| compound | system | theory | remark | result |
|---|---|---|---|---|
| gaseous TiCl3(NCO)⁺ | doublet, cation of: trichloro(isocyanato)titanium | ωB97X-D3(BJ) | - | highest Hirshfeld atomic spin density on any Cl atom 0.07; Hirshfeld spin population on the isocyanato ligand 0.92 |
| gaseous MoCl4I | name: tetrachloroiodomolybdenum | ωB97X-D3(BJ) | - | highest Hirshfeld atomic spin density on any Cl atom 0.08; Hirshfeld spin density on I 0.03 |
| gaseous SnCl3(NCO)⁻ | doublet, anion of: trichloro(isocyanato)tin | ωB97X-D3(BJ) | - | highest Hirshfeld atomic spin density on any Cl atom 0.22; Hirshfeld spin population on the isocyanato ligand 0.04 |
| gaseous TiCl3(OAc)⁺ | doublet, cation of: (acetato)trichlorotitanium | ωB97X-D3(BJ) | - | highest Hirshfeld atomic spin density on any Cl atom 0.50; Hirshfeld spin population on the acetato ligand 0.00 |
| gaseous NiCl2(py)⁺ | doublet, cation of: dichloro(pyridine)nickel | ωB97X-D3(BJ) | a ground state's spin is unsure | highest Hirshfeld atomic spin density on any Cl atom -0.35; Hirshfeld spin population on the pyridine ligand 0.04 |
| gaseous SnCl3(NC4H8)⁻ | doublet, anion of: trichloro(pyrrolidino)tin | ωB97X-D3(BJ) | - | highest Hirshfeld atomic spin density on any Cl atom 0.20; Hirshfeld spin population on the pyrrolidino ligand 0.05 |
| gaseous ZrCl3(O2CH)⁺ | doublet, cation of: trichloro(formato)zirconium | ωB97X-D3(BJ) | - | highest Hirshfeld atomic spin density on any Cl atom 0.50; Hirshfeld spin population on the formato ligand 0.00 |
| gaseous InCl3(CO)⁺ | doublet, cation of: carbonyltrichloroindium | ωB97X-D3(BJ) | - | highest Hirshfeld atomic spin density on any Cl atom 0.50; Hirshfeld spin population of the CO ligand 0.00 |
| gaseous TaCl5(NH3)⁻ | doublet, anion of: amminepentachlorotantalum | ωB97X-D3(BJ) | - | highest Hirshfeld atomic spin density on any Cl atom 0.06; NH3 Hirshfeld spin population 0.02 |
| gaseous WCl3(NH2)⁺ | doublet, cation of: amidotrichlorotungsten | ωB97X-D3(BJ) | - | highest Hirshfeld atomic spin density on any Cl atom 0.10; Hirshfeld spin population on the NH2 ligand 0.04 |
| gaseous NbCl5(NH3)⁻ | doublet, anion of: amminepentachloroniobium | ωB97X-D3(BJ) | - | highest Hirshfeld atomic spin density on any Cl atom 0.05; NH3 Hirshfeld spin population 0.01 |
| gaseous WCl5(NEtMe)⁺ | doublet, cation of: pentachloro(ethylmethylamido)tungsten | ωB97X-D3(BJ) | the ion is at best metastable | highest Hirshfeld atomic spin density on any Cl atom 0.04; Hirshfeld spin on the ethylmethylamide ligand 0.93 |
| gaseous IrCl3(OH) | name: trichloro(hydroxo)iridium | ωB97X-D3(BJ) | - | highest Hirshfeld atomic spin density on any Cl atom 0.31; Hirshfeld spin population of the OH ligand 0.32 |
| gaseous SiCl3(dmae)⁻ | doublet, anion of: trichloro(2-dimethylaminoethoxy)silane | ωB97X-D3(BJ) | - | highest Hirshfeld atomic spin density on any Cl atom 0.17; Hirshfeld spin population on the 2-dimethylaminoethoxo ligand 0.06 |
| gaseous WCl5(OMe2)⁻ | triplet, anion of: pentachloro(dimethyl ether)tungsten | ωB97X-D3(BJ) | - | highest Hirshfeld atomic spin density on any Cl atom 0.11; Hirshfeld spin population on the dimethyl ether ligand 0.03 |
| gaseous InCl3(NCMe)⁺ | doublet, cation of: (acetonitrile)trichloroindium | ωB97X-D3(BJ) | - | highest Hirshfeld atomic spin density on any Cl atom 0.50; Hirshfeld spin population on the acetonitrile ligand 0.00 |
| gaseous InCl2(OH)⁻ | doublet, anion of: dichloro(hydroxo)indium | ωB97X-D3(BJ) | - | highest Hirshfeld atomic spin density on any Cl atom 0.11; Hirshfeld spin population of the OH ligand 0.10 |